DD-RSH-CAM gives Na on Al's site in zinc-blende AlP (F-43m) a Na dopant offset from the lattice site at q = +1 of 0.12 Å.